{"formula": "amorphous indium gallium zinc oxide with an atomic ratio of In:Ga:Zn = 2:1:2", "case": "O atom (bonded to 2 In and 1 Zn; 3.64 Å from the defect) at an O vacancy holding two H (charge 0; as two H on metals; the missing O was bonded to 3 In and 1 Ga; nearest metals Ga at 1.9 Å, In at 2.3 Å, In at 2.6 Å, In at 2.6 Å and Ga at 3.3 Å)", "xc": "LAK on r2SCAN geometries", "remark": "such values missed their lab check; a learned potential made the glass", "¹⁷O quadrupole coupling C_Q (eQV_zz/h) [MHz]": 4.93}
{"formula": "amorphous indium gallium zinc oxide with an atomic ratio of In:Ga:Zn = 3:1:1", "case": "O atom (bonded to 2 In and 1 Zn at 1.91 to 2.11 Å), defect-free, quenched sample 1", "xc": "LAK on r2SCAN geometries", "remark": "such values missed their lab check; a learned potential made the glass", "¹⁷O quadrupole coupling C_Q (eQV_zz/h) [MHz]": 4.62}
{"formula": "elementary step MoO(OH)Br2* + * → MoOBr2* + OH* on tetragonal MoSi2(112) with Si termination", "xc": "harmonic transition-state theory on RPBE//rev-vdW-DF2", "remark": "the surface itself rearranges", "log10 of the rate constant of the forward reaction in s⁻¹ at 200 °C": 12.4, "log10 of the rate constant of the forward reaction in s⁻¹ at 300 °C": 12.5, "log10 of the rate constant of the forward reaction in s⁻¹ at 400 °C": 12.5, "lg(k_rev/s⁻¹) at 300 °C, site-normalised, unit coverages": 3.8}
{"formula": "isolated Ge adatom on clean Ta-terminated θ-TaN(0001)", "xc": "rev-vdW-DF2", "remark": "the same calculation in r2SCAN+rVV10 missed its lab check on barriers", "ΔE_hop, easy direction [eV]": 0.349}
{"formula": "Si(100)(2×1)-Cl, one Cl atop each dimer atom", "case": "etch step (*Si)2SiCl2 + H(g) → (*Si)SiHCl2 + *Si• (H• breaking the Si-Si back bond; once the site has reacted with 1 Cl2), 1.18 nm² cell", "xc": "rev-vdW-DF2//r2SCAN+rVV10", "remark": "not checked against measurements; includes the strain of a crowded layer", "E_ads before reaction (negative = bound) [eV]": -0.09, "E(product) − E(separated reactants) [eV]": -2.33}
{"formula": "lanthanum palladium germanide (LaPd2Ge2)", "sg": "I4/mmm", "case": "r2SCAN structure", "xc": "HSE06", "ρ₀λ product along a (constant mean free path approximation) [×10⁻¹⁶ Ω m²]": 15.8, "ρλ along the c axis at constant λ [×10⁻¹⁶ Ω m²]": 8.55, "resistivity times electron mean free path (same λ for all states, from the directional mean of the conductivity) [×10⁻¹⁶ Ω m²]": 12.3}
{"formula": "an isolated pair of neutral Ar and La atoms", "case": "lowest electronic state found, spin-unrestricted", "xc": "scalar-relativistic Hartree-Fock", "remark": "unlike r2SCAN's", "net unpaired electron count at an internuclear distance of 0.3 Å": 3, "net unpaired electron count at an internuclear distance of 0.35 Å": 3, "net unpaired electron count at an internuclear distance of 0.9 Å": 3, "net unpaired electron count at an internuclear distance of 1 Å": 5, "net unpaired electron count at an internuclear distance of 2.4 Å": 3, "net unpaired electron count at an internuclear distance of 2.6 Å": 3}
{"formula": "reaction MoH2Cp2(g) + 4 CH3CH2OH(g) → Mo(s) + 4 CH3CHO(g) + 5 C2H4(g)", "xc": "r2SCAN+rVV10//rev-vdW-DF2", "remark": "this method missed its lab check, putting depositions too far uphill", "reaction energy (electronic) [eV]": 4.02, "Gibbs reaction energy at 200 °C, all gases at 1 bar each [eV]": 0.18, "Gibbs reaction energy at 300 °C, all gases at 1 bar each [eV]": -0.53, "Gibbs reaction energy at 400 °C, all gases at 1 bar each [eV]": -1.24}
{"formula": "zinc-blende GeSi", "case": "La replacing Ge, ordered model, charge -1, La relaxed off the site, like an interstitial beside a vacancy", "xc": "PBEsol", "remark": "from a small supercell, whose images affect the defect strongly; rough, as an atom is too loosely held to be harmonic", "La–Si bond-stretching force constant k (2 closest Si among the neighbours of La and of its original site) [eV/Å²]": 6.0, "k_stretch(La–Ge) for the Ge closest to La among those adjacent to it or to its initial site [eV/Å²]": 3.7, "stretching constant k(La–Si) for the 3rd nearest Si among atoms neighboring La or its starting site [eV/Å²]": 3.5, "radial force constant for the 4th shortest La–Si contact (counting Si atoms neighbouring La or its unrelaxed site) [eV/Å²]": 3.1}
{"formula": "glassy Ga2O3", "case": "O atom (bonded to 3 Ga; 2.79 Å from the defect) at interstitial H (charge +1; as a hydroxyl; nearest metals Ga at 2.3 Å, Ga at 2.6 Å, Ga at 2.7 Å, Ga at 2.8 Å and Ga at 2.9 Å)", "xc": "HSE06 on r2SCAN geometries", "remark": "such values missed their lab check; a learned potential made the glass; includes a lasting rearrangement of the glass", "¹⁷O quadrupole coupling C_Q (eQV_zz/h) [MHz]": 5.14}
{"formula": "AlSb", "sg": "F-43m", "case": "intrinsic stacking fault on (111), under 3% compressive strain along the plane's normal, counting the work against that constant stress", "xc": "HSE06 on r2SCAN geometries", "remark": "not checked against measurements", "fault energy per unit area [mJ/m²]": 39.4}
{"formula": "reaction Si2* → 2 Si* on Al-terminated γ-TiAl(110)", "xc": "rev-vdW-DF2", "remark": "not checked against measurements", "reaction energy with each species adsorbed separately [eV]": 0.51}
{"formula": "I abstraction from SiI3OC(CH3)(CHC(CH3)(O))* by the Ru/Si-terminated CsCl-type RuSi(110) surface to give SiI2OC(CH3)(CHC(CH3)(O))* and I*", "xc": "optB88-vdW//rev-vdW-DF2", "remark": "the same calculation in rev-vdW-DF2 missed its lab check; it probably has a faster way to split", "apparent activation energy relative to the gas-phase reactant [eV]": -1.55}
{"formula": "amorphous indium gallium zinc oxide with an atomic ratio of In:Ga:Zn = 2:1:1", "case": "O atom (bonded to 2 In and 1 Ga; 2.90 Å from the defect) at an O vacancy holding one H (charge +1; as H on metal; the missing O was bonded to 1 In and 2 Ga; nearest metals In at 1.9 Å, Ga at 2.4 Å, Ga at 2.7 Å, Zn at 3.2 Å and Zn at 3.3 Å)", "xc": "r2SCAN", "remark": "such values missed their lab check; a learned potential made the glass", "¹⁷O quadrupole coupling C_Q (eQV_zz/h) [MHz]": -4.00, "EFG asymmetry parameter η": 0.71}
{"formula": "w-AlN:B with B at 8.33% of cation sites", "case": "(0001) film at +3% biaxial strain, one quasi-random Al44B4N48 cell, lowest unconstrained path found for polarization reversal in 48 formula units", "xc": "LDA", "remark": "not checked against measurements", "ΔE_sw (switching barrier) [meV per formula unit]": 76.8}
{"formula": "amorphous indium gallium zinc oxide with an atomic ratio of In:Ga:Zn = 4:2:3", "case": "O atom (neighbours Ga at 1.91 Å (which has 4 O), Zn at 2.00 Å (3 O), In at 2.13 Å (5 O); 2.35 Å from the defect) at an O vacancy holding one H (charge -1; as H on metal; the missing O was bonded to 1 In, 1 Ga and 2 Zn; nearest metals Zn at 1.6 Å, In at 2.0 Å, In at 2.2 Å, Zn at 2.3 Å and Ga at 3.0 Å)", "xc": "LAK ΔSCF on r2SCAN geometries", "remark": "not checked against measurements; a learned potential made the glass; it may ionize in a larger cell; metals trap two of the electrons, and in HSE06 such forms are almost never as stable as charge +1; without the cell's charged background, about 0.2 eV higher per unit of positive charge", "O 1s binding energy relative to the average for oxygen in the defect-free film [eV]": -0.39}
{"formula": "a bilayer of H-WSTe (S-W-Te from the bottom) on WSe2 in AbA CbC stacking", "case": "sites lettered from the bottom, anions in capitals, strained to a common lattice", "xc": "rev-vdW-DF2 with spin-orbit coupling", "remark": "not checked against measurements", "VBM energy at K with the top-side vacuum level set to zero [eV]": -3.790, "layer-resolved VBM weight (layer 1, numbered bottom to top) [%]": 99, "layer-resolved VBM weight (layer 2, numbered bottom to top) [%]": 1, "conduction-band minimum (CBM) located 0.56 of the way from Γ to K, measured from the upper-surface vacuum level [eV]": -3.339, "projected weight of the lowest-energy conduction band state on layer 1 from the bottom [%]": 4, "projected weight of the lowest-energy conduction band state on layer 2 from the bottom [%]": 96}
{"formula": "neutral Cu atom interacting with a neutral As atom in vacuum", "case": "lowest electronic state found, spin-unrestricted", "xc": "scalar-relativistic r2SCAN", "total spin squared ⟨S²⟩ at an interatomic distance of 1.2 Å": 2.01, "total spin squared ⟨S²⟩ at an interatomic distance of 1.3 Å": 2.01, "total spin squared ⟨S²⟩ at an interatomic distance of 1.4 Å": 2.01, "total spin squared ⟨S²⟩ at an interatomic distance of 1.5 Å": 2.01, "total spin squared ⟨S²⟩ at an interatomic distance of 1.6 Å": 2.01, "total spin squared ⟨S²⟩ at an interatomic distance of 1.8 Å": 2.01}
{"formula": "amorphous indium gallium zinc oxide with an atomic ratio of In:Ga:Zn = 1:3:6", "case": "Zn atom (neighbours O at 1.87, 1.96, 2.01 and 2.08 Å; nearest metal Zn at 2.93 Å; 3.71 Å from the defect) at interstitial H (charge 0; as H on metal; nearest metals Zn at 1.7 Å, Zn at 1.7 Å, Zn at 2.8 Å, Zn at 3.0 Å and Zn at 3.1 Å)", "xc": "HSE06 on r2SCAN geometries", "remark": "a learned potential made the glass; the structure isn't a minimum in HSE06; this form is never the stable one in HSE06", "site-projected s spin magnetisation (PAW sphere) [electrons]": -0.002, "p-orbital spin population in the atom's PAW sphere [electrons]": -0.003, "local d spin magnetization in the PAW sphere [electrons]": 0.003}
{"formula": "one Cl atom replacing one O atom in amorphous In-Ga oxide (In:Ga atomic ratio 2:1)", "case": "at an O site originally bonded to Ga at 1.87 Å, Ga at 1.89 Å, In at 2.41 Å, In at 2.47 Å", "xc": "HISS", "remark": "a learned potential made the glass; not checked against measurements; one site in one model", "reaction energy for filling the oxygen vacancy with ½Cl2 (charge state 0 → +1, Fermi level at the CBM, negative if favorable) [eV]": -2.01, "reaction energy for filling the oxygen vacancy with ½Cl2 (charge state +2 → +1, Fermi level at the CBM, negative if favorable) [eV]": -2.16}
{"formula": "InP", "sg": "F-43m", "case": "Zr on In's site at the intrinsic stacking fault on (111), charge +1, relative to its site in the bulk on the polar fault's lower-energy side", "xc": "HSE06 on r2SCAN geometries (VASP)", "remark": "not checked against measurements; uncertain by about 0.005 eV from the potential step across the fault", "relative energy of the site with local hexagonal stacking 0.4 Å from the fault midplane on the cation-face side [eV]": -0.067, "relative defect energy ΔE at a hexagonal (h) site 3.0 Å from the fault mid-plane towards the anion-polar face [eV]": -0.029}
{"formula": "polar orthorhombic (Pca21) Hf0.5Zr0.5O2 with La on 6.25% of the cation sites and compensating vacancies on 1.56% of the O sites", "case": "(001) film at -2% biaxial strain, one quasi-random Hf15Zr15La2O63 cell, single domain, axis 1 the long one and 3 along the polarization as counted from fluorite", "xc": "LDA", "remark": "not checked against measurements; functionals disagree widely", "piezoelectric strain coefficient d33,f of a clamped thin film, normal to the film plane [pm/V]": -3.27}
{"formula": "solid Ti(hmds)(C5H5)Cl2", "case": "molecular crystal, space group P-1, 2 formula units per primitive cell", "xc": "r2SCAN+rVV10//rev-vdW-DF2", "remark": "the same calculation in rev-vdW-DF2 missed its lab check on differences between like compounds", "sublimation energy at 0 K without ZPE [kJ/mol]": 124.4, "enthalpy of sublimation at 298 K, estimated as the static sublimation energy minus 2RT [kJ/mol]": 119.4}
{"formula": "gas-phase abstraction Rh(acac)(cod) + H → Rh(CH3C(O)CHC(CH2)O)(cod) + H2", "case": "acac: acetylacetonate, cod: 1,5-cyclooctadiene", "xc": "ωB97M-V//ωB97X-D3(BJ)", "remark": "this method missed its lab check on transition metals' reaction enthalpies", "reaction enthalpy ΔH_r (298 K) [kJ/mol]": -35.5, "ΔG_r at 1 bar and 100 °C [kJ/mol]": -42.7, "ΔG_r at 1 bar and 200 °C [kJ/mol]": -45.1, "ΔG_r at 1 bar and 300 °C [kJ/mol]": -47.8, "ΔG_r at 1 bar and 400 °C [kJ/mol]": -50.5}